{"compound": "MnFe6In5O18", "space_group": "Pnnm, No. 58", "method": "r2SCAN+U+rVV10", "largest local moment [μB]": 3.87, "magnetization [T]": 0.00, "FM stabilisation energy against the most favourable competing order [meV per magnetic atom]": -187}
{"compound": "MnNbO4", "space_group": "I41md", "method": "r2SCAN+U", "ρ [g/cm³]": 5.23, "measured": "MnNbO4 (rutile, P42/mnm): density = 5.02 g/cm³ (293 K, pycnometry)"}
{"compound": "Sr2ZnN2", "space_group": "I4/mmm, No. 139", "method": "r²SCAN", "ΔEf [eV atom⁻¹]": -0.7}
{"compound": "Fe2W2O9", "space_group": "R-3c, No. 167", "method": "r2SCAN+U", "magnetic moment per atom [μ_B/atom]": 0.0}